[r2SCAN+rVV10] bare Ru(0001), reaction Ti(NMe2)4 → C8H23N4Ti* + H* (by C-H scission; Ti(NMe2)4 = tetrakis(dimethylamido)titanium) at a full inhibitor layer of aniline (bound by aniline → C6H6N* + ½ H2; 1.9 per nm²), 1.57 nm² cell: Bader charge of the reacting Ru atom at the transition state = 0.05 e, Bader charge of the reacting C atom at the transition state = 0.29 e, Bader charge of the reacting H atom at the transition state = -0.07 e